Computed values

* reaction IF$_{5}$(g) → IF$_{4}$(g) + F(g): B2GP-PLYP-D3(BJ)//ωB97X-D3(BJ) (remark: not checked against measurements) bond dissociation energy at 0 K 3.68 eV
* gas-phase dissociation LaCl2(SMe) → LaCl(SMe) + Cl: ωB97M-V//ωB97X-D3(BJ) (remark: not checked against measurements) bond dissociation energy at 0 K 5.46 eV
* the gas-phase dissociation Ru(allyl)(CO) → Ru(CO) + allyl: ωB97M-V//ωB97X-D3(BJ) (remark: not checked against measurements) bond dissociation energy at 0 K 2.85 eV
* gas-phase dissociation Rh(cod) → Rh + cod, cod: 1,5-cyclooctadiene: PBE0-D3(BJ)//ωB97X-D3(BJ) (remark: not checked against measurements; a ground state's spin is unsure; an atom's spin-orbit lowering may be too small) bond dissociation energy at 0 K 2.82 eV
* reaction WO$_{2}$I(g) → WOI(g) + O(g): r2SCAN-D4//ωB97X-D3(BJ) (remark: not checked against measurements) bond dissociation energy at 0 K 7.32 eV
* reaction SeF$_{2}$(g) → SeF(g) + F(g): B2GP-PLYP-D3(BJ)//ωB97X-D3(BJ) (remark: not checked against measurements) bond dissociation energy at 0 K 3.47 eV
* the gas-phase dissociation Si2H6 → Si2H5 + H: ωB97M-V//ωB97X-D3(BJ) (remark: not checked against measurements) bond dissociation energy at 0 K 3.79 eV
* the gas-phase dissociation HMe-amd → CH3NHCNCH3 + CH3, parent molecule: N,N'-dimethylacetamidine: B2GP-PLYP-D3(BJ)//ωB97X-D3(BJ) (remark: not checked against measurements) bond dissociation energy at 0 K 3.67 eV
* reaction Ir(SiH$_{3}$)(CO)$_{3}$(g) → Ir(SiH$_{3}$)(CO)$_{2}$(g) + CO(g): PBE0-D3(BJ)//ωB97X-D3(BJ) (remark: not checked against measurements) bond dissociation energy at 0 K 1.90 eV
* the gas-phase dissociation SiHF2Cl → SiF2Cl + H: CCSD(T)//ωB97X-D3(BJ) (remark: not checked against measurements) bond dissociation energy at 0 K 4.17 eV
* gas-phase dissociation TeH(SiMe3) → Te(SiMe3) + H: PBE0-D3(BJ)//ωB97X-D3(BJ) (remark: not checked against measurements) bond dissociation energy at 0 K 2.68 eV
* gas-phase dissociation HfCl2(OiPr) → HfCl(OiPr) + Cl: ωB97M-V//ωB97X-D3(BJ) (remark: not checked against measurements; the spin-orbit correction may lower a closed shell slightly too much) bond dissociation energy at 0 K 5.03 eV
* reaction WHCl$_{5}$(g) → WHCl$_{4}$(g) + Cl(g): B2GP-PLYP-D3(BJ)//ωB97X-D3(BJ) (remark: not checked against measurements) bond dissociation energy at 0 K 2.32 eV
* RuH → Ru + H (gas phase): CCSD(T)//ωB97X-D3(BJ) (remark: not checked against measurements; an atom's spin-orbit lowering may be too small) bond dissociation energy at 0 K 2.63 eV
* gas-phase dissociation Co(MeCp)(CO)2 → Co(CO)2 + MeCp: r2SCAN-D4//ωB97X-D3(BJ) (remark: not checked against measurements) bond dissociation energy at 0 K 3.75 eV
* gas-phase dissociation TaMeCl → TaMe + Cl: r2SCAN-D4//ωB97X-D3(BJ) (remark: not checked against measurements; a ground state's spin is unsure) bond dissociation energy at 0 K 5.14 eV
* the gas-phase dissociation PI → P + I: B2GP-PLYP-D3(BJ)//ωB97X-D3(BJ) (remark: not checked against measurements) bond dissociation energy at 0 K 2.12 eV
* reaction SiCl(SH)(g) → SiCl(g) + SH(g): CCSD(T)//ωB97X-D3(BJ) (remark: not checked against measurements) bond dissociation energy at 0 K 3.62 eV
* reaction La(SH)$_{3}$(g) → La(SH)$_{2}$(g) + SH(g): r2SCAN-D4//ωB97X-D3(BJ) (remark: not checked against measurements) bond dissociation energy at 0 K 3.97 eV
* gas-phase dissociation (SiMe2O)3 → C6H17O3Si3 (SMILES [CH2][Si]1(C)O[Si](C)(C)O[Si](C)(C)O1) + H, parent molecule: hexamethylcyclotrisiloxane: ωB97M-V//ωB97X-D3(BJ) (remark: not checked against measurements) bond dissociation energy at 0 K 4.35 eV
* the gas-phase dissociation Zr(NH2)2(NMe2)2 → Zr(NH2)(NMe2)2 + NH2: B2GP-PLYP-D3(BJ)//ωB97X-D3(BJ) (remark: not checked against measurements) bond dissociation energy at 0 K 4.25 eV
* gas-phase dissociation 1,2,4,5-C6H2F4 → C6HF4 (SMILES Fc1[c]c(F)c(F)cc1F) + H, parent molecule: 1,2,4,5-tetrafluorobenzene: PBE0-D3(BJ)//ωB97X-D3(BJ) (remark: not checked against measurements) bond dissociation energy at 0 K 4.90 eV
* gas-phase dissociation SiMe3(dmae) → SiMe2(dmae) + CH3, dmae: 2-dimethylaminoethoxo: ωB97M-V//ωB97X-D3(BJ) (remark: not checked against measurements) bond dissociation energy at 0 K 4.03 eV
* gas-phase dissociation Sn(OH)(Me-amd) → Sn(Me-amd) + OH, Me-amd: N,N'-dimethylacetamidinato: r2SCAN-D4//ωB97X-D3(BJ) (remark: not checked against measurements) bond dissociation energy at 0 K 3.83 eV